compound  space group  system  theory  remark  surface energy γ [J/m2]
RbSbO$_{2}$  C2/c, monoclinic  (110) surface plane  DFT (r2SCAN)  -  0.24
NbNi  Cmcm, orthorhombic  (110) surface plane, nonmagnetic calculation  DFT (r2SCAN)  -  2.48
CoAl$_{2}$F$_{9}$  P$\bar{3}$m1, trigonal  (10$\bar{1}$0) surface plane  DFT (r2SCAN)  -  0.62
NbMoAl6  P4/mmm  (113) surface  DFT (r2SCAN)  -  1.75
CaTi$_{2}$O$_{4}$  Cmcm, orthorhombic  (130) surface plane  DFT (PBEsol)  -  1.03
Mn$_{5}$Co$_{3}$  Cmmm, orthorhombic  (111) surface plane  DFT (r2SCAN)  -  2.56
Pb3Zr2TiO9  P3m1  (01-11) surface  DFT (r2SCAN)  perhaps lowered by a distortion  0.99
Na2S  Pnma  (001) surface  r2SCAN+rVV10  -  0.52
Rb$_{2}$AsCl$_{5}$  I4mm, tetragonal  (112) surface plane  r2SCAN+rVV10  -  0.19
Zr2CuGe4  Cmcm  (041) surface  DFT (r2SCAN)  -  1.45
ScCoGe3  Cmmm  (131) surface, no spin  DFT (r2SCAN)  -  1.06
Li2CdGeS4  Pmn21  (110) surface  r2SCAN+rVV10  -  0.45
AgAl$_{5}$S$_{8}$  F$\bar{4}$3m, cubic  (210) surface plane  DFT (r2SCAN)  -  0.51
Ag2GaBSe4  I-4  (121) surface  DFT (r2SCAN)  -  0.41
Ti$_{9}$O$_{2}$N$_{4}$  P$\bar{3}$c1, trigonal  (10$\bar{1}$2) surface plane  DFT (r2SCAN)  -  2.17
Sc2FeRh5B2  P4/mbm  (310) surface  DFT (r2SCAN)  -  2.40
LiYAsH  P4/nmm, tetragonal  (001) surface plane, terminated at a different atomic plane  r2SCAN+rVV10  -  0.59
CsCu$_{4}$S$_{3}$  P4/mmm, tetragonal  (001) surface plane  DFT (r2SCAN)  -  0.33
ScMgIn  P$\bar{6}$2m, hexagonal  (21$\bar{3}$1) surface plane  DFT (r2SCAN)  -  1.12
Ti$_{6}$GeN  R$\bar{3}$m, rhombohedral  (05$\bar{5}$4) surface plane  DFT (r2SCAN)  -  2.21
CaNbO3  Pnma  (110) surface  DFT (r2SCAN)  -  1.37
B2 TiOs  Pm$\bar{3}$m, cubic  (100) surface plane  DFT (r2SCAN)  -  3.44
MgPt$_{2}$Si$_{2}$  P2$_{1}$/m, monoclinic  (301) surface plane  DFT (r2SCAN)  -  1.10
Ca$_{3}$SbP  Pm$\bar{3}$m, cubic  (100) surface plane  r2SCAN+rVV10  perhaps lowered by a distortion  0.63
trimagnesium diphosphide (Mg$_{3}$P$_{2}$)  P$\bar{3}$m1, trigonal  (20$\bar{2}$1) surface plane  DFT (r2SCAN)  -  0.80
BaCd$_{4}$Ge$_{3}$  P4/mmm, tetragonal  (110) surface plane  DFT (r2SCAN)  -  0.64
InAsSe3  Cmc21  (010) surface  r2SCAN+rVV10  -  0.15
HfZr$_{2}$Rh$_{3}$  P$\bar{3}$m1, trigonal  (10$\bar{1}$0) surface plane  DFT (PBEsol)  -  1.84
monoclinic sulphur hexafluoride  -  (010) surface plane  r2SCAN+rVV10  -  0.10
Si$_{2}$BP  I$\bar{4}$2d, tetragonal  (001) surface plane  DFT (r2SCAN)  may be polar  1.82
Ti3Pt  Pm-3n  (100) surface  DFT (r2SCAN)  -  2.28
LiCdSb  P63mc  (0001) surface  DFT (r2SCAN)  may be polar  0.47